Computed values

We ran r2SCAN+rVV10 on the band of the wag of CH2 bonded to two C (mixed with the bend of CH bonded to two C and Ir; C-C stretch of CH2 bonded to two C; the higher in wavenumber of 2 such; one mode per cell) at the reacting site after the step O-H* + Ir(MeCp)(chd) → O-Ir(chd)* + MeCpH (chd = 1,3-cyclohexadiene) on α-cristobalite SiO₂(101) with a single-silanol density of 4.9 nm⁻² (1.6 nm² cell) (remark: not checked against measurements; the product may have lower forms) and found that its IR intensity per cell from the dynamic dipole normal to the surface is 0.6 km/mol.